Computed values

| compound | theory | remark | ΔH‡_298K for a single step [kJ/mol] |
|---|---|---|---|
| gas-phase reaction GaCl2(NEtMe) → GaCl2(NHMe) + C2H4 | CCSD(T)//PBE0-D3(BJ) | not checked against measurements | 301.7 |